Simulation summary

r2SCAN+U gives Fe₄O₃F₅ (space group No. 8) an average QTAIM charge of Fe of 1.90 e, an average QTAIM charge of O of -1.22 e and an average QTAIM charge of F of -0.79 e. DFT (r2SCAN) gives intermetallic Ba₂Mg₃Zn₂ (space group No. 12) an average QTAIM charge of Ba of 1.02 e, an average QTAIM charge of Mg of 0.78 e and an average QTAIM charge of Zn of -2.18 e. r2SCAN+rVV10 predicts that Ba2CaPt4Bi3 (space group P-4m2) has an average QTAIM charge of Ba of 1.29 e, an average QTAIM charge of Ca of 1.34 e, an average QTAIM charge of Pt of -1.12 e and an average QTAIM charge of Bi of 0.18 e. DFT (r2SCAN) predicts that intermetallic RhIr₂ (space group No. 71) has an average QTAIM charge of Rh of 0.10 e and an average QTAIM charge of Ir of -0.05 e. DFT (r2SCAN) predicts that Ba₃CaBi₂O₉ (barium calcium bismuth oxide) (space group No. 164) has an average QTAIM charge of Ba of 1.61 e, an average QTAIM charge of Ca of 1.57 e, an average QTAIM charge of Bi of 2.58 e and an average QTAIM charge of O of -1.28 e. DFT (r2SCAN) predicts that intermetallic Ag₃Zn₇Ga (space group No. 156) has an average QTAIM charge of Ag of -0.19 e, an average QTAIM charge of Zn of 0.09 e and an average QTAIM charge of Ga of -0.05 e. DFT (r2SCAN) predicts that Sr2FeRh2 (space group C2/c) has an average QTAIM charge of Sr of 1.25 e, an average QTAIM charge of Fe of 0.13 e and an average QTAIM charge of Rh of -1.32 e. DFT (r2SCAN) predicts that MnFe₂Ge₃ (manganese iron germanide) (space group No. 65) has an average QTAIM charge of Mn of 0.37 e, an average QTAIM charge of Fe of 0.10 e and an average QTAIM charge of Ge of -0.19 e. DFT (r2SCAN) predicts that La3Al2Si2 (space group Immm) has an average QTAIM charge of La of 1.25 e, an average QTAIM charge of Al of 0.33 e and an average QTAIM charge of Si of -2.21 e. DFT (r2SCAN) gives BaZn2Sn2 (space group I4/mmm) an average QTAIM charge of Ba of 1.24 e, an average QTAIM charge of Zn of -0.20 e and an average QTAIM charge of Sn of -0.42 e. DFT (r2SCAN) gives intermetallic Ta₃RhBe₈ (space group No. 156) an average QTAIM charge of Ta of 0.16 e, an average QTAIM charge of Rh of -1.97 e and an average QTAIM charge of Be of 0.19 e. DFT (r2SCAN) predicts that intermetallic Mn₃FeNi₁₂ (space group No. 123) has an average QTAIM charge of Mn of 0.68 e, an average QTAIM charge of Fe of 0.52 e and an average QTAIM charge of Ni of -0.21 e. r2SCAN+rVV10 predicts that Sr2CdBr6 (space group P-3) has an average QTAIM charge of Sr of 1.61 e, an average QTAIM charge of Cd of 1.11 e and an average QTAIM charge of Br of -0.72 e. DFT (r2SCAN) predicts that PtY₄Se₂S (space group No. 10) has an average QTAIM charge of Y of 1.78 e, an average QTAIM charge of Pt of -2.41 e, an average QTAIM charge of Se of -1.53 e and an average QTAIM charge of S of -1.64 e. r2SCAN+U gives Mn5VO8 (space group C2/m) an average QTAIM charge of Mn of 1.59 e, an average QTAIM charge of V of 2.27 e and an average QTAIM charge of O of -1.28 e. DFT (r2SCAN) predicts that Hf2CuZn3 (space group Pmm2) has an average QTAIM charge of Hf of 1.41 e, an average QTAIM charge of Cu of -0.85 e and an average QTAIM charge of Zn of -0.66 e. DFT (r2SCAN) predicts that intermetallic LaY₂Ag₄Sn₄ (space group No. 71) has an average QTAIM charge of La of 1.45 e, an average QTAIM charge of Y of 1.67 e, an average QTAIM charge of Ag of -0.51 e and an average QTAIM charge of Sn of -0.69 e. DFT (r2SCAN) predicts that CuZnS₂ (copper zinc sulfide) (space group No. 115) has an average QTAIM charge of Cu of 0.66 e, an average QTAIM charge of Zn of 0.94 e and an average QTAIM charge of S of -0.80 e. r2SCAN+rVV10 predicts that La6As3P2Se (space group C2/m) has an average QTAIM charge of La of 1.67 e, an average QTAIM charge of As of -1.70 e, an average QTAIM charge of P of -1.77 e and an average QTAIM charge of Se of -1.38 e. DFT (r2SCAN) predicts that Cu₂GaAlO₄ (copper gallium aluminum oxide) (space group No. 164) has an average QTAIM charge of Cu of 0.58 e, an average QTAIM charge of Ga of 2.00 e, an average QTAIM charge of Al of 2.58 e and an average QTAIM charge of O of -1.43 e. r2SCAN+rVV10 predicts that C₂₀H₁₄N₂ (space group No. 4) has an average QTAIM charge of C of 0.08 e, an average QTAIM charge of H of 0.07 e and an average QTAIM charge of N of -1.29 e. DFT (r2SCAN) predicts that intermetallic CaCo₂Ga₃ (space group No. 63) has an average QTAIM charge of Ca of 1.37 e, an average QTAIM charge of Co of -0.35 e and an average QTAIM charge of Ga of -0.23 e. DFT (r2SCAN) gives intermetallic HfPdAu (space group No. 65) an average QTAIM charge of Hf of 1.86 e, an average QTAIM charge of Pd of -0.86 e and an average QTAIM charge of Au of -1.00 e. DFT (r2SCAN) predicts that La₃YTi₄O₁₄ (lanthanum yttrium titanium oxide) (space group No. 166) has an average QTAIM charge of La of 2.15 e, an average QTAIM charge of Y of 2.26 e, an average QTAIM charge of Ti of 2.38 e and an average QTAIM charge of O of -1.30 e.